1. MgZn3O4 [P-43m]: DFT (PBEsol) bulk modulus K 138 GPa
2. AlN₃Zr₂ [I4/mmm], (001) facet, 20.0 Å thick: DFT (PBE) work function φ 2.42 eV
3. cubic strontium fluoride [Fm-3m], (110) facet, 4.1 Å thick: DFT (PBEsol) CBM depth below vacuum 1.17 eV
4. AgPd₃ [I4/mmm], (100) facet, 3.9 Å thick: DFT (PBE) work function φ 4.71 eV
5. Sc8AlInN10 [P2/m]: DFT-LDA bulk modulus K 227 GPa
6. NiRuSi₄ [P4/mmm]: MACE-MPA-0 (machine-learned potential) (remark: doubtful: it relaxed to a cell whose proportions differ from the given one's by over 8%) bulk modulus K 168 GPa
7. Ag2GaSn [P-6m2], (11-20) surface, 9.7 Å film: DFT (PBE) mean nearest-neighbour distance 2.732 Å, extent of the slab's atomic coordinates along the surface normal 9.018 Å, shortest nearest-neighbor distance 2.638 Å
8. 2H-tin disulfide [P-3m1], free-standing 2D crystal, layer count 2: HSE06 hybrid DFT calculated band-gap energy 2.32 eV; vs measured: SnS2 (P-3m1): band gap = 2.27 eV (monolayer)
9. AsNbP [C2/m], Se replacing P (Se_{P}), 1 of 12 replaced: DFT (PBE) (remark: doubtful: it includes the strain energy of another functional's geometry) substitutional energy 0.20 eV
10. Ge₂S₅Sc₂ [P-3m1], free-standing 2D crystal, 1 monolayer: HSE06 hybrid DFT calculated smallest valence-to-conduction band gap at the same k-point 1.492 eV
11. GeO₄Sn [P2₁/c], (010) facet, 9.4 Å thick: DFT (PBE) VBM depth below vacuum 7.96 eV
12. AgPb [Pm-3m], neutral C interstitial, 32-atom cell, Ag-rich: PET-MAD-S 1.6 (machine-learned potential) formation energy 2.73 eV